DFT results

When Hf₃NpBa₄O₁₂ in Im3̄m is calculated with r2SCAN meta-GGA, the electron effective mass is 23.00 m₀.
When TaNa₅S₄Br₂ in Amm2 is calculated with r2SCAN+rVV10, the electron effective mass is 1.60 m₀.
When YKSiSe₄ in P2₁ is calculated with r2SCAN+rVV10, the electron effective mass is 1.20 m₀.
We ran r2SCAN+rVV10 on H₂S·2HF in P1 and found that its electron effective mass is 0.55 m₀.
When V₂InYO₈ in I4̄m2 is calculated with r2SCAN meta-GGA, the electron effective mass is 2.20 m₀.
We ran r2SCAN meta-GGA on NbSnScO₆ in P4₂nm and found that its electron effective mass is 1.20 m₀.
We ran r2SCAN+rVV10 on Ba2ZnS3 in Pnma and found that its electron effective mass is 0.58 m₀.
When ZnSr₂SbAs in Cmc2₁ is calculated with r2SCAN+rVV10, the electron effective mass is 0.63 m₀.
We ran r2SCAN+U on NiMgLa₂O₆ in C2/m and found that its electron effective mass is 1.30 m₀.
When C₁₃H₁₃F₂IN₂ in P1̄ is calculated with r2SCAN+rVV10, the electron effective mass is 4.70 m₀.
We ran r2SCAN+rVV10 on Ce₂OSBr₂ in Pmc2₁ and found that its electron effective mass is 2.90 m₀.
We ran r2SCAN+rVV10 on YbBrCl₂ in C2/m and found that its electron effective mass is 16.00 m₀.